Computed values

With r2SCAN+rVV10//rev-vdW-DF2, we obtain for the reaction Ru(cymene)(chd)* + O* → Ru(cyclo[C(CH(CH3)2)CHCHC(CH2)CHCH])(chd)* + OH* on Ru(0001) precovered with 5.0 O per nm² (1.59 nm² cell, chd: 1,3-cyclohexadiene, cymene: p-cymene) (remark: the same calculation in rev-vdW-DF2 missed its lab check on clean surfaces' barriers; the clean surface's cell may differ in width) a transition-state destabilization relative to the clean surface, both energies referenced to the gas (positive = less stable) of 0.94 eV.